Task: estimate the MACE-MPA-0 (machine-learned potential) result for the Mo-Pt-Ru-Cu compound Mo9PtRuCu (No. 99).
Answer: shear modulus (Hill average) 33.11 GPa, Young's modulus (Hill average) 94.78 GPa, elastic constant C11 260.3 GPa, elastic constant C12 206.7 GPa, elastic constant C13 223.1 GPa and elastic constant C33 242.3 GPa

Task: estimate the Stillinger-Weber (force field) result for Cd8S2Se3Te3 (Pm).
Answer: shear modulus (Hill average) 26.81 GPa, Young's modulus (Hill average) 68.14 GPa, Poisson's ratio (Hill average) 0.271, longitudinal speed of sound in a polycrystal 3.890 km/s, transverse speed of sound in a polycrystal 2.181 km/s and elastic Debye temperature 234.8 K

Task: estimate the PET-OMat-S (machine-learned potential) result for FeHf6TeS (No. 174).
Answer: shear modulus (Hill average) 53.33 GPa, Young's modulus (Hill average) 139.1 GPa, elastic constant C11 169.9 GPa, elastic constant C12 88.48 GPa, elastic constant C13 87.38 GPa and elastic constant C33 199.0 GPa

Task: estimate the r2SCAN result for Ag2ZnSnS4 (I-42m).
Answer: shear modulus (Hill average) 17.96 GPa, Young's modulus (Hill average) 49.14 GPa, energy relative to the Pmn21 structure 8.36 meV/atom, Poisson's ratio (Hill average) 0.368 and longitudinal speed of sound in a polycrystal 4.237 km/s

Task: estimate the PET-OMat-S (machine-learned potential) result for lanthanum manganese iodide (La2Mn2I) (No. 187).
Answer: shear modulus (Hill average) 23.42 GPa, Young's modulus (Hill average) 58.67 GPa, elastic constant C11 68.13 GPa, elastic constant C12 24.78 GPa, elastic constant C13 22.21 GPa and elastic constant C33 81.60 GPa

Task: estimate the PET-OMat-S (machine-learned potential) result for In4YSc3N8 (P3m1).
Answer: shear modulus (Hill average) 42.15 GPa, Young's modulus (Hill average) 113.2 GPa, elastic constant C11 196.5 GPa, elastic constant C12 101.1 GPa, elastic constant C13 92.96 GPa and elastic constant C33 137.1 GPa

Task: estimate the PET-OMat-S (machine-learned potential) result for Cr4C3N (No. 221) (constrained to the Nb4C3N lattice).
Answer: shear modulus (Hill average) 43.12 GPa, Young's modulus (Hill average) 115.5 GPa, elastic constant C11 121.7 GPa, elastic constant C12 118.8 GPa and elastic constant C44 136.9 GPa

Q: What does PET-OMat-S (machine-learned potential) give for gadolinium yttrium platinum antimonide (GdYPt2Sb2) (No. 160)?
A: The shear modulus (Hill average) is 46.70 GPa, the Young's modulus (Hill average) is 120.8 GPa, the elastic constant C11 is 160.4 GPa, the elastic constant C12 is 66.21 GPa, the elastic constant C13 is 65.34 GPa and the elastic constant C33 is 161.5 GPa.